Simulation summary

[Ta(HPO4)(H2PO4)(OH)3]⁻ anion in water, distorted octahedral, singlet, ligand bound by 3 phosphoryl O, protonated at phosphoryl O ×3; ligand, in any protonation state: phosphate; B3LYP-D4/C-PCM with no outer waters; r_min(Ta–O_phosphoryl): 2.096 angstrom; longest Ta–O(phosphoryl) bond length: 2.144 angstrom; shortest Ta–OH bond length: 1.870 angstrom; d_max(Ta–OH): 1.929 angstrom